Q: What does r2SCAN-L give for BaSrCuSi2O7 [No. 4] (remark: doubtful: it includes the strain energy of another functional's geometry)?
A: The formation energy referenced to the P-421m phases of Ba2CuSi2O7 and Sr2CuSi2O7 is -0.902 meV per atom.